DFT results

Calculations on an O atom (neighbours Zn at 1.95 Å (which has 4 O), Zn at 1.95 Å (4 O), In at 2.14 Å (6 O), In at 2.29 Å (4 O); 3.68 Å from the defect) at an O vacancy holding one H (charge -1; as H on metal; the missing O was bonded to 2 In and 1 Zn; nearest metals In at 1.5 Å, In at 1.8 Å, Zn at 2.1 Å, Ga at 3.3 Å and Zn at 3.5 Å) in low-density a-InGaZnO4 model with ρ = 5.24 g·cm⁻³ with r2SCAN (remark: not checked against measurements; a learned potential made the glass; it may ionize in a larger cell; metals trap two of the electrons, and in HSE06 such forms are almost never as stable as charge +1; without the cell's charged background, about 0.2 eV higher per unit of positive charge; with the core hole its sign may differ) yield an initial-state ΔBE(O 1s) vs. the O mean in the defect-free film of 0.30 eV and an initial-state O 1s core-level shift (CLS) from the same atom's binding energy in the pristine structure of -0.26 eV.

With r2SCAN, we obtain for an O atom (bonded to 3 Ga; 3.25 Å from the defect) at an O vacancy holding one H (charge +1; as H on metal; the missing O was bonded to 3 Ga; nearest metals Ga at 1.9 Å, Ga at 2.2 Å, Ga at 2.6 Å, Ga at 2.7 Å and Ga at 2.9 Å) in Ga2O3 in the amorphous state (remark: not checked against measurements; a learned potential made the glass; without the cell's charged background, about 0.2 eV higher per unit of positive charge; with the core hole its sign may differ) an initial-state ΔBE(O 1s) vs. the O mean in the defect-free film of 0.48 eV and an initial-state O 1s core-level shift (CLS) from the same atom's binding energy in the pristine structure of 0.21 eV.